According to transition-state theory on rev-vdW-DF2//r2SCAN+rVV10, the reaction Mo(CO)6 → Mo(CO)5* + CO on low-cristobalite SiO₂(101) carrying 4.9 single (non-geminal) silanols per nm² (1.63 nm² cell, gas at 10 Pa) (remark: this method missed its lab check on sticking probabilities) has an Arrhenius activation energy for reaction from the adsorbed state (250 °C) of 1.32 eV, a log10 of the rate constant from the adsorbed state in s⁻¹ at 250 °C of 0.3, a lg(k_rev/s⁻¹), T = 250 °C of 6.7 and a log10 of the reactive sticking coefficient at 250 °C of -13.3.
According to transition-state theory on rev-vdW-DF2//r2SCAN+rVV10, the reaction [C8H17O3P]H* + Hf(NMe2)4 → [C8H17O3P]Hf(NMe2)3* + HNMe2 (Hf(NMe2)4 = tetrakis(dimethylamido)hafnium) at a full inhibitor layer of octylphosphonic acid (bound by OctPO3H2 → PC8H18O3* + ½ H2; 5.7 per nm²), less one molecule per cell, on clean Ru(0001) (1.57 nm² cell, gas at 10 Pa) (remark: not checked against measurements; a lower path may exist; from a constrained structure, not a true saddle; the reference layer relaxed to a lower form; with estimated vibrations) has an Arrhenius activation energy for reaction from the adsorbed state (250 °C) of 5.93 eV, a log10 of the rate constant from the adsorbed state in s⁻¹ at 250 °C of -48.5 and a log10 of the reactive sticking coefficient at 250 °C of -62.6.
According to transition-state theory on optB88-vdW//r2SCAN+rVV10, the reaction Ru(PhEt)(Et-chd) → Ru(PhEt)* + Et-chd (Ru(PhEt)(Et-chd) = (1-ethyl-1,4-cyclohexadiene)(ethylbenzene)ruthenium) on 4H-SiC(0001) with 1 ML of H (one atop each surface Si) (0.98 nm² cell, gas at 10 Pa) (remark: r2SCAN+rVV10 missed its lab check on sticking probabilities; a lower path may exist; a structure isn't fully relaxed; crowded by its periodic images; on the hexagonally stacked one of this polytype's two terraces; the saddle may be that of another motion) has an Arrhenius activation energy for reaction from the adsorbed state (250 °C) of 1.73 eV, a log10 of the rate constant from the adsorbed state in s⁻¹ at 250 °C of -2.8, a lg(k_rev/s⁻¹), T = 250 °C of 5.0 and a log10 of the reactive sticking coefficient at 250 °C of -11.9.
According to transition-state theory on rev-vdW-DF2//r2SCAN+rVV10, the reaction RuCpEt(CO)2 → Ru(C5H5)(CO)2* + Et* (RuCpEt(CO)2 = dicarbonyl(cyclopentadienyl)(ethyl)ruthenium) at a full inhibitor layer of bis(dimethylamino)dimethylsilane (bound by SiMe2(NMe2)2 → SiC4H12N* + C2H6N*; 1.1 per nm²) on bare (100) face of TiN (1.78 nm² cell, gas at 10 Pa) (remark: not checked against measurements; its electronic state is in doubt; other bonds change too; the inhibitors move aside, over an unknown barrier; with estimated vibrations) has an Arrhenius activation energy for reaction from the adsorbed state (250 °C) of 1.63 eV, a log10 of the rate constant from the adsorbed state in s⁻¹ at 250 °C of -0.9, a lg(k_rev/s⁻¹), T = 250 °C of 4.6 and a lg(r_f / s⁻¹) per site, reverse reaction excluded, T = 250 °C of -9.1.
According to transition-state theory on rev-vdW-DF2//r2SCAN+rVV10, the reaction C11H19O2* + H2O → Hthd + OH* at a full inhibitor layer of 2,2,6,6-tetramethyl-3,5-heptanedione (enol) (bound by Hthd + OH* → C11H19O2* + H2O; 1.7 per nm²) on amorphous HfO₂ surface bearing 6.7 OH groups per nm² (1.19 nm² cell, gas at 10 Pa) (remark: r2SCAN+rVV10 missed its lab check on layers' densities and losses; crowded by its periodic images; one patch of a glass that a learned potential made) has an Arrhenius activation energy for reaction from the adsorbed state (250 °C) of 1.84 eV, a log10 of the rate constant from the adsorbed state in s⁻¹ at 250 °C of -4.6, a lg(k_rev/s⁻¹), T = 250 °C of 12.3 and a log10 of the reactive sticking coefficient at 250 °C of -12.6.
According to transition-state theory on HSE06-D3(BJ)//r2SCAN+rVV10, the reaction Cl* + HfCp(NMe2)3 → NMe2* + Hf(C5H5)Cl(NMe2)2 (HfCp(NMe2)3 = (cyclopentadienyl)tris(dimethylamido)hafnium) on β-Si₃N₄(0001) (surface coverage per nm²: 6.0 Cl, 6.0 NH) (1.50 nm² cell, gas at 10 Pa) (remark: r2SCAN+rVV10 missed its lab check on sticking probabilities) has an Arrhenius activation energy for reaction from the adsorbed state (250 °C) of 2.79 eV, a log10 of the rate constant from the adsorbed state in s⁻¹ at 250 °C of -18.3, a lg(k_rev/s⁻¹), T = 250 °C of -23.5 and a log10 of the reactive sticking coefficient at 250 °C of -31.4.
According to transition-state theory on optB88-vdW//r2SCAN+rVV10, the reaction Hf(NMe2)4 → C8H23HfN4* + H* (by C-H scission; Hf(NMe2)4 = tetrakis(dimethylamido)hafnium) at a full inhibitor layer of 1,3-diisopropylimidazol-2-ylidene (bound by IiPr → IiPr*; 1.3 per nm²) on clean Cu(111) (1.48 nm² cell, gas at 10 Pa) (remark: not checked against measurements; with estimated vibrations) has an Arrhenius activation energy for reaction from the adsorbed state (250 °C) of 1.55 eV, a log10 of the rate constant from the adsorbed state in s⁻¹ at 250 °C of -5.1, a lg(k_rev/s⁻¹), T = 250 °C of 10.9 and a log10 of the reactive sticking coefficient at 250 °C of -14.3.
At the transition-state theory on r2SCAN+rVV10 level, the reaction Zr(NMe2)4 → C8H23N4Zr* + H* (by C-H scission; Zr(NMe2)4 = tetrakis(dimethylamido)zirconium) at a full inhibitor layer of aniline (bound by aniline → C6H6N* + ½ H2; 2.7 per nm²), less one molecule per cell, on clean W(110) (1.48 nm² cell, gas at 10 Pa) (remark: not checked against measurements; its electronic state is in doubt; with estimated vibrations) shows an Arrhenius activation energy for reaction from the adsorbed state (250 °C) of 0.43 eV, a log10 of the pre-exponential factor for the reaction from the adsorbed state in s⁻¹ at 250 °C of 8.0 and a log10 of the rate constant from the adsorbed state in s⁻¹ at 250 °C of 3.9.
At the transition-state theory on HSE06-D3(BJ)//r2SCAN+rVV10 level, the reaction SnCl4 → SnCl3* + Cl* (opening one of the surface's Si-Si bonds) on Si(100)-(2×1):Cl with one Cl per dimer atom (1.18 nm² cell, gas at 10 Pa) (remark: r2SCAN+rVV10 missed its lab check on sticking probabilities; an approximate top, which may be no true saddle; its electronic state is in doubt; with estimated vibrations) shows an Arrhenius activation energy for reaction from the adsorbed state (250 °C) of 2.13 eV, a log10 of the rate constant from the adsorbed state in s⁻¹ at 250 °C of -7.8, a lg(k_rev/s⁻¹), T = 250 °C of 6.3 and a lg(r_f / s⁻¹) per site, reverse reaction excluded, T = 250 °C of -16.8.
At the transition-state theory on optB88-vdW//r2SCAN+rVV10 level, the reaction Mo(cht)(CO)3 → Mo(cht)(CO)2* + CO* (Mo(cht)(CO)3 = tricarbonyl(cycloheptatriene)molybdenum) at a full inhibitor layer of aniline (bound by aniline → C6H6N* + ½ H2; 2.6 per nm²) on bare Mo(110) (1.54 nm² cell, gas at 10 Pa) (remark: not checked against measurements; from a constrained structure, not a true saddle; its electronic state is in doubt; the top is only an upper limit; the top may be a constrained point on the way into the layer; with estimated vibrations) shows an Arrhenius activation energy for reaction from the adsorbed state (250 °C) of 2.65 eV and a log10 of the rate constant from the adsorbed state in s⁻¹ at 250 °C of -15.9.
According to transition-state theory on HSE06-D3(BJ)//r2SCAN+rVV10, the reaction C4H9S* + H2O → BuSH + OH* at a full inhibitor layer of butanethiol (bound by BuSH + OH* → C4H9S* + H2O; 4.1 per nm²) on amorphous MoO₃ with 4.1 OH/nm² (model of the native oxide on Mo) (1.46 nm² cell, gas at 10 Pa) (remark: r2SCAN+rVV10 missed its lab check on layers' densities and losses; an upper limit; from a constrained structure, not a true saddle; one patch of a glass that a learned potential made; with estimated vibrations) has an Arrhenius activation energy for reaction from the adsorbed state (250 °C) of 2.16 eV, a log10 of the rate constant from the adsorbed state in s⁻¹ at 250 °C of -6.3 and a log10 of the reactive sticking coefficient at 250 °C of -15.7.
According to transition-state theory on rev-vdW-DF2//r2SCAN+rVV10, the reaction MoCl5 → MoCl5* (between the inhibitors) at a full inhibitor layer of butanal (bound by butanal → C4H7O* + ½ H2; 6.1 per nm²), less one molecule per cell, on clean Co(0001) (1.47 nm² cell, gas at 10 Pa) (remark: not checked against measurements; from a constrained structure, not a true saddle; the adsorbed precursor is ionized, so this holds only at about one per cell; the inhibitors move aside, over an unknown barrier; the reference layer relaxed to a lower form; the top may be a constrained point on the way into the layer; with estimated vibrations) has an Arrhenius activation energy for reaction from the adsorbed state (400 °C) of 0.63 eV, a log10 of the rate constant from the adsorbed state in s⁻¹ at 400 °C of 7.8 and a lg(r_f / s⁻¹) per site, reverse reaction excluded, T = 400 °C of 2.0.